DFT results

We ran r2SCAN+rVV10 on interstitial Fe in In2Se2S (space group I41md) and found that its Fe binding energy (one added atom) is -1.97 eV, its lattice volume expansion due to a single iron interstitial is -9.4 Å^3 and its Δμ_tot of the cell upon incorporation of a single Fe atom is 2 Bohr magnetons. We ran r2SCAN meta-GGA on NdRh2Sn4 (space group Pnma, orthorhombic) (remark: 4f moments left out) and found that its magnetic moment is 0.00 μB per atom. When a (312) slab of Th2Al (space group I4/mcm, tetragonal) is calculated with r2SCAN+rVV10, the electron work function is 3.41 eV. We ran r2SCAN+rVV10 on Rb2RuONI5 (space group Pnma, orthorhombic) and found that its formation energy is -0.88 eV per atom.